First-principles data

Formula & Space group & Case & Functional & Result \\
\hline
Fe1 Mn1 Si1(20-21) surface & P-62m & - & DFT (r2SCAN) & γ$_{surf}$ 2.1 J/m^2 \\
Lu20Pa3HfZrAl15C32 & P1 & - & DFT (r2SCAN) & E$_{f}$ -0.6 eV/atom \\
BiCu2SbS4 & Pmn21 & - & r2SCAN+D4 & density 5.78 g/cm^3 \\
Cs2RbCa2F7 & I4/mmm & - & r2SCAN+rVV10 & theoretical minimum vertical gap between the valence and conduction bands 7.23 eV \\
Cs3Mo2O8 & P1 & - & r2SCAN+U & density 4.13 g/cm^3; energy relative to competing phases 40 meV atom⁻¹ \\
Ag2S & Cmcm & interstitial H & the study of a defect in HSE06 (with r2SCAN's lattice and size correction) & HSE06 donor ionization energy 0.57 eV; acceptor transition level of the defect above the valence band maximum (HSE06) 1.48 eV; HSE06 depth of the defect's deepest level from the nearer band edge 0.57 eV; HSE06 ΔE$_{form}$(H_i, q = +1) at the top of the valence band with the chemical potential taken from H$_{2}$ gas 0.48 eV \\
Ga4 Li2 Na1 Sb1 Te6 & P1 & - & derived from HSE06, and from the study of doping limits (r2SCAN, against HSE06's band edges) & Fermi energy range ΔE$_{F}$ between the two doping limits 0.80 eV \\
Ge8 H1 N31 Sr32 & P1 & - & r2SCANh & theoretical VBM–CBM gap 1.5 eV \\